Compound; System; Functional; Remark; Harmonic wavenumber [cm-1]; Harmonic wavenumber with D in place of H [cm-1]
hydroxylated α-cristobalite SiO₂(101) (single silanols, 4.9 OH/nm²); "band of the antisymmetric Si-C stretch of CH3 bonded to Si (mixed with the rock of CH3 bonded to Si; one mode per cell) at the reacting site before the step O-SiMe3* + GaMe3 → O-GaMe2* + SiMe4 (earlier: SiMe3(NMe2) binds at O-H and loses NMe2 as HNMe2), 1.6 nm² cell"; r²SCAN+rVV10; "such values missed their lab check in r2SCAN+rVV10; less sure, as it couples to atoms that were held"; 694; 558